Computed values

CuRuO3 (P-1) (compare: mixture) was studied in BEEF-vdW, where its E_f (BEEF-vdW) equals -0.775 eV per atom, its BEEF-vdW ensemble standard deviation of the formation energy equals 0.228 eV per atom, its spread of ΔE = E − E(competing-phase mixture) equals 32 meV/atom and its ensemble probability of stability against decomposition into its competing phases equals 7 %. ZnTa2N4 (I-42d) (compare: mixture) was studied in BEEF-vdW, where its E_f (BEEF-vdW) equals -0.740 eV per atom, its BEEF-vdW ensemble standard deviation of the formation energy equals 0.199 eV per atom, its spread of ΔE = E − E(competing-phase mixture) equals 20 meV/atom and its ensemble probability of stability against decomposition into its competing phases equals 13 %. Na4CaCd3Zr2O10 (P-1) (compare: mixture) was studied in BEEF-vdW, where its E_f (BEEF-vdW) equals -2.168 eV per atom, its BEEF-vdW ensemble standard deviation of the formation energy equals 0.259 eV per atom, its spread of ΔE = E − E(competing-phase mixture) equals 4 meV/atom and its ensemble probability of stability against decomposition into its competing phases equals 0.00 %. WMo2O7 (P-1) (compare: mixture) was studied in BEEF-vdW, where its E_f (BEEF-vdW) equals -1.963 eV per atom, its BEEF-vdW ensemble standard deviation of the formation energy equals 0.277 eV per atom, its spread of ΔE = E − E(competing-phase mixture) equals 7 meV/atom and its ensemble probability of stability against decomposition into its competing phases equals 0.00 %.